Simulation summary

Zr2Ni3Sn2 [R3m] by r²SCAN -> Sn 5p orbital occupancy per atom 3.2, mean energy of the filled tin 5p states measured from the Fermi level -3.46 eV
BaCl₂H₂Sr [P4mm] by r²SCAN -> NN Sr–H separation 2.54 Å, NN Ba–H separation 2.62 Å, NN Sr–Cl separation 3.09 Å
BBaGa₂Ir₂ [P4/mmm] by r²SCAN -> mean atomic volume 18.3 Å^3/atom
Co₈Pt [I4/mmm] by r²SCAN -> mean atomic volume 11.4 Å^3/atom
IrSbSm [Pnma] by r²SCAN (remark: metallic, and in good metals electrons carry most of the heat) -> bulk modulus divided by modulus of rigidity 2.45, longitudinal speed of sound 4.15 km/s, transverse elastic wave velocity vt 2.13 km/s, average sound velocity 2.39 km/s, ΘD 254 K, minimal lattice thermal conductivity (k_min) 0.60 W/(m K)
BiF₈K₂ [C2/m] by r²SCAN -> mean atomic volume 18.3 Å^3/atom
LiO₃Pu [Pnma] by r2SCAN shifted to the HSE06 gap -> calculated offset of the absorption onset above the band gap 0.31 eV, threshold energy for direct absorption of 10 per micrometer 2.76 eV, direct contribution to the absorption coefficient at 589 nm 0.22 per μm, η_max of an ideal 0.5 μm thick solar cell (direct transitions only) 15.7 %
EuB2Se4 [I422] by r²SCAN -> net magnetization 1.00 μB per atom
Al₄Sn₂Sr₃ [P6̄2m] by r²SCAN (remark: metallic, and in good metals electrons carry most of the heat) -> bulk modulus divided by modulus of rigidity 1.81, longitudinal speed of sound 4.32 km/s, transverse elastic wave velocity vt 2.44 km/s, average sound velocity 2.71 km/s, ΘD 271 K, minimal lattice thermal conductivity (k_min) 0.57 W/(m K)
AuC₂PSc₄ [P6̄m2] by r²SCAN -> mean energy of the filled phosphorus 3p states measured from the Fermi level -2.45 eV
CaSnP [P4/nmm] by r2SCAN+rVV10 -> reflectance at 450 nm 35 %, reflectance at 550 nm 41 %, reflectance at 633 nm 38 %, reflectance at 650 nm 35 %
AuBrCsI₂ [I4/mmm] by HSE -> calculated smallest valence-to-conduction band separation at the same k-point 0.79 eV, calculated band-gap energy (incl. SOC) 0.71 eV, calculated smallest same-k valence-to-conduction gap with SOC 0.74 eV
IrZn₃ [I4/mmm] by r²SCAN -> worst-axis resistivity scaling figure of merit ρ0 × λ 17.5 ×10⁻¹⁶ Ω m²
Al₃AuY [I4mm] by r²SCAN -> average Bader volume per Y atom 16.7 Å3, average Bader volume per Au atom 36.1 Å3, average Bader volume per Al atom 14.8 Å3
NbAl [P21/m] by r²SCAN -> electric field gradient (EFG) Vzz at niobium nuclei -6.59 ×10²¹ V/m², (Vxx − Vyy)/Vzz at the Nb site 0.96, magnitude of CQ(Nb) 51.0 MHz, highest NQR transition frequency for Nb 7.84 MHz, electric field gradient (EFG) Vzz at aluminum nuclei 1.56 ×10²¹ V/m², (Vxx − Vyy)/Vzz at the Al site 0.96
O₃S [P2₁/c] by r2SCAN+rVV10 -> rate of change of the band gap with pressure -11.2 meV/GPa, calculated hydrostatic deformation potential of the gap (dE_g/dlnV) 0.17 eV, calculated dE_g^dir/d ln V -0.24 eV, B 15.6 GPa
K₂NpO₆Sr₂ [C2/m] by r2SCAN+U -> O 2p orbital occupancy per atom 4.9, centre of gravity of the occupied O 2p states with respect to the top of the valence band -1.51 eV
Cl₆InSnTi [C2] by r2SCAN+U+rVV10 shifted to the HSE06 gap -> calculated offset of the absorption onset above the band gap 0.18 eV, threshold energy for direct absorption of 10 per micrometer 3.39 eV, direct contribution to the absorption coefficient at 589 nm 0.00 per μm, η_max of an ideal 0.5 μm thick solar cell (direct transitions only) 7.5 %
VOF3 [P1] by HSE -> calculated smallest valence-to-conduction band separation at the same k-point 4.89 eV, calculated band-gap energy (incl. SOC) 4.88 eV
Sc3NiRh2Sn3 [P-62m] by r²SCAN -> interband ε2 averaged over 800–2500 nm 18
F₇In₂Zn₂ [C2/m] by r²SCAN -> electric field gradient (EFG) Vzz at zinc nuclei 2.13 ×10²¹ V/m², (Vxx − Vyy)/Vzz at the Zn site 0.03, magnitude of CQ(Zn) 6.29 MHz, highest NQR transition frequency for Zn 1.89 MHz, electric field gradient (EFG) Vzz at indium nuclei -15.0 ×10²¹ V/m², (Vxx − Vyy)/Vzz at the In site 0.30
La₄P₃Sb [Pmmm] by r2SCAN+rVV10 -> real part of the relative permittivity at 633 nm 7.5, imaginary part of the dielectric function at 633 nm 8.2
In₄RuSr [Cmcm] by r²SCAN -> worst-axis resistivity scaling figure of merit ρ0 × λ 19.9 ×10⁻¹⁶ Ω m²
CeCl₅CsLi [C2/c] by r2SCAN+U shifted to the HSE06 gap -> threshold energy for direct absorption of 1 per micrometer 6.20 eV, calculated offset of the absorption onset above the band gap 1.38 eV, threshold energy for direct absorption of 10 per micrometer 7.80 eV, direct contribution to the absorption coefficient at 589 nm 0.00 per μm, η_max of an ideal 0.5 μm thick solar cell (direct transitions only) 0.0 %